First-principles data

According to r2SCAN+rVV10 shifted to the HSE06 gap, SrGdCuTeSe2 [Cmcm] has a refractive index at long wavelengths of 2.64, an electronic permittivity of 6.99, a refractive index at 589 nm of 2.94, a birefringence at long wavelengths of 0.122, a birefringence at 589 nm of 0.185 and an onset of direct absorption at 1 per μm of 2.36 eV.
At the r2SCAN shifted to the HSE06 gap level, monoclinic ReNaK$_{2}$Cs$_{2}$O$_{6}$ [C2/m] shows a refractive index at long wavelengths of 1.96, an electronic permittivity of 3.85, a refractive index at 589 nm of 2.04, a birefringence at long wavelengths of 0.053, a birefringence at 589 nm of 0.062 and a Abbe number of 16.
At the r2SCAN shifted to the HSE06 gap level, Pb2Cm2O7 [Fd-3m] shows a refractive index at long wavelengths of 2.24, an electronic permittivity of 5.00, a refractive index at 589 nm of 2.37, an onset of direct absorption at 1 per μm of 2.29 eV, a calculated onset above band gap of 0.68 eV and an onset of direct absorption at 10 per μm of 3.68 eV.
At the r2SCAN+U shifted to the HSE06 gap level, orthorhombic SnFeTl$_{2}$F$_{6}$ [Pmmn] shows a refractive index at long wavelengths of 1.85, an electronic permittivity of 3.42, a refractive index at 589 nm of 1.91, a birefringence at long wavelengths of 0.081, a birefringence at 589 nm of 0.103 and an onset of direct absorption at 1 per μm of 3.80 eV.